PET-OMat-S (machine-learned potential) run on LaLuO3 (lanthanum lutetium oxide) (space group P3m1), under biaxial strain of +2% in the (0001) plane finished: energy relative to the unstrained structure = 9.041 meV/atom, mean in-plane stress (negative in compression) = 4.801 GPa